At the HISS level, interstitial H in amorphous In-Ga-Zn oxide (In:Ga:Zn = 4:2:3) (mean over sites) (remark: a learned potential made the glass; not checked against measurements) shows a charge transition level ε(+1/-1) below the CBM with the -1 state restricted to the hydride of -0.68 eV.
According to r²SCAN, self-trapped holes (a peroxide at charge +2) in amorphous InGaZnO4 (cooled at 3 K/ps) (on atoms within a few Å of an O site at the top of the valence band, originally bonded to Ga at 1.86 Å, Zn at 1.88 Å, In at 2.10 Å, Zn at 2.15 Å) (remark: a learned potential made the glass; not checked against measurements, and a related check on crystals missed; a single hole may be bound too weakly; one site in one model) has a charge-state transition level (+2/+1) under the CBM of 1.11 eV and a charge-state transition level (+2/+1) referenced to the VBM of 0.37 eV.
At the DD-PBE0 level, oxygen vacancy in amorphous In–Ga–O (In:Ga = 2:1) (180-atom model no. 7) (remark: a learned potential made the glass; not checked against measurements) shows an E_C − ε(+2/0) with each charge state at its lowest-energy site of -0.25 eV.
At the DD-PBE0 level, interstitial hydrogen in amorphous indium gallium zinc oxide (In:Ga:Zn = 3:1:1) (168-atom model no. 4) (remark: a learned potential made the glass; not checked against measurements) shows a thermodynamic transition level (+1/-1) below E_C (most favorable site per charge state, only hydride configurations at q = -1) of -0.74 eV and an E_C − ε(+1/-1) with each charge state at its lowest-energy site of -0.49 eV.
According to r²SCAN+rVV10, Sn on B's site beside Cl on N's site in free-standing monolayer h-BN (remark: the conduction band edge is a weakly bound state; such values missed their lab check) has a charge-state transition level (+1/0) under the CBM of 4.51 eV and a charge-state transition level (0/-1) under the CBM of 2.15 eV.
At the HSE06 (relaxed in HSE06) level, N on O's site in amorphous In-Ga-Zn oxide (In:Ga:Zn = 3:2:1) (at an O site originally bonded to In at 2.08 Å, In at 2.13 Å, In at 2.27 Å) (remark: a learned potential made the glass; not checked against measurements, and a related check on crystals missed; the RPA puts such levels lower in energy; one site in one model) shows a charge-state transition level (+1/-1) under the CBM of 0.78 eV.
At the r²SCAN level, the nitrogen-on-oxygen substitutional defect in amorphous indium-gallium-zinc oxide (In:Ga:Zn molar ratio of 4:1:1) (O site with Ga–O = 1.98 Å and In–O = 2.11, 2.23, 2.43 Å before defect formation) (remark: a learned potential made the glass; not checked against measurements, and a related check on crystals missed; the RPA puts such levels lower in energy; one site in one model) shows a charge-state transition level (+1/-1) under the CBM of 0.49 eV.
According to HISS, the fluorine-on-oxygen substitutional defect in amorphous indium-gallium-zinc oxide (In:Ga:Zn molar ratio of 2:1:3) (site: O, original bond lengths: O–Zn 1.94 and 1.97 Å, O–In 2.12 and 2.27 Å) (remark: a learned potential made the glass; not checked against measurements; one site in one model; the ion has left its site, so it's more like an interstitial near a neutral vacancy) has a charge-state transition level (+1/-1) under the CBM of -0.24 eV.